DFT results

With HSE06, we obtain for tetragonal YbLa₂O₄I (P4/mmm) (remark: 4f levels left out) a calculated band gap of 3.9 eV.

Calculations on tetragonal CoRu₂Cu (P4/mmm) with BLYP+SOC yield a calculated band gap of 0.0 eV.

With PBEsol+DMFT, we obtain for trigonal ordered Hf₀.₇₅Ti₀.₂₅P (P3m1) a calculated band gap of 0.0 eV.

With evGW0@r²SCAN, we obtain for rhombohedral Al₃Ga₄P₆As (R3m) a calculated band gap of 1.9 eV.

Calculations on tetragonal ordered InP₀.₂Sb₀.₈ (I4̄) (at 3 GPa) with BLYP yield a calculated band gap of 0.0 eV.

With HSE06, we obtain for hexagonal RhCo₃ (P6̄m2) (on the lattice of FeCo3) a calculated band gap of 0.0 eV.

With HSE03, we obtain for monoclinic Ir₂Ga₅ (C2/c) (-3% uniaxial strain along [010]) a calculated band gap of 0.0 eV.

Calculations on monoclinic TaPt₂S₃Se₃ (Cm) with vdW-DF-cx yield a calculated band gap of 0.0 eV.

Calculations on cubic CoPt₇ (Fm3̄m) with r²SCAN+rVV10 yield a calculated band gap of 0.0 eV.

Calculations on tetragonal Ga₃BP₄ (I4̄2m) (I-42m order) with HSE06 yield a calculated band gap of 1.9 eV.

With PBEsol+SOC, we obtain for cubic Pt₃Al (Pm3̄m) a calculated band gap of 0.0 eV.

Calculations on SeTe (C2/m) with r²SCAN+D4 yield a calculated band gap of 0.0 eV. Experimentally, Se0.5Te0.5 (alloy, P3121) has an optical gap of 0.75 eV (approximate, nominal composition, optical absorption).